Simulation summary

Crystal  Space group  System  Functional  Remark  Result
cubic spinel zinc gallate  -  uniaxial [111] strain of -1%  PET-OMat-S (machine-learned potential)  -  strain energy 0.865 meV atom⁻¹; applied uniaxial stress (σ > 0 for tension) -2.562 GPa
cubic spinel cadmium indate  -  (111) biaxial strain, ε$_∥$ = +2.4%, ε$_⊥$ = 0  r2SCAN+rVV10  -  strain energy 16.22 meV atom⁻¹; average in-plane stress (σ$_{xx}$ + σ$_{yy}$)/2 (tensile > 0) 7.457 GPa
ordered InP$_{0.25}$As$_{0.25}$Sb$_{0.5}$  Pmm2  biaxially strained by -0.5% in the (001) plane  GGA-PBEsol  -  strain energy 0.325 meV atom⁻¹; average in-plane stress (σ$_{xx}$ + σ$_{yy}$)/2 (tensile > 0) -0.343 GPa
KAsF$_6$ (potassium hexafluoroarsenate)  R$\bar{3}$  uniaxial [0001] strain of -3%  DFT-LDA  -  strain energy 2.993 meV atom⁻¹; applied uniaxial stress (σ > 0 for tension) -2.797 GPa
In$_5$AlAs$_2$Sb$_4$  P3m1  biaxially strained by -2% in the (0001) plane  MACE-MPA-0 (machine-learned potential)  -  strain energy 7.368 meV atom⁻¹; average in-plane stress (σ$_{xx}$ + σ$_{yy}$)/2 (tensile > 0) -1.823 GPa
Rb$_2$BiSbO$_4$  C2  uniaxial [100] strain of -3%  r²SCAN  -  strain energy 2.096 meV atom⁻¹; applied uniaxial stress (σ > 0 for tension) -1.052 GPa
ordered Ca$_2$SiSe$_{3.5}$S$_{0.5}$  Pm  biaxially strained by +0.8% in the (100) plane  PET-OMAD-S+D3(BJ) (machine-learned potential)  -  strain energy 0.685 meV atom⁻¹; average in-plane stress (σ$_{xx}$ + σ$_{yy}$)/2 (tensile > 0) 0.586 GPa
NbP2  C2/m  +1.2% uniaxial strain along [010]  r2SCAN+rVV10  -  strain energy 1.790 meV atom⁻¹; applied uniaxial stress (σ > 0 for tension) 2.877 GPa
H$_3$SBr  R3m  uniaxial [1$\bar{1}$00] strain of -1.5%  r2SCAN+D4  doubtful: it relaxed to a cell whose proportions differ from the given one's by over 8%  strain energy 0.243 meV atom⁻¹; applied uniaxial stress (σ > 0 for tension) -0.337 GPa
cristobalite-type PNO  I2$_1$2$_1$2$_1$  biaxially strained by +1% in the (010) plane  GGA-PBEsol  -  strain energy 1.043 meV atom⁻¹; average in-plane stress (σ$_{xx}$ + σ$_{yy}$)/2 (tensile > 0) 1.733 GPa
HSbS$_2$  C2/m  biaxially strained by +0.8% in the (010) plane  BEEF-vdW  -  strain energy 0.134 meV atom⁻¹; average in-plane stress (σ$_{xx}$ + σ$_{yy}$)/2 (tensile > 0) 0.195 GPa
Sr$_3$Ca$_3$Pt$_3$Ag$_2$Au  C2  biaxially strained by -1.2% in the (100) plane  PET-OMat-S (machine-learned potential)  -  strain energy 2.216 meV atom⁻¹; average in-plane stress (σ$_{xx}$ + σ$_{yy}$)/2 (tensile > 0) -1.123 GPa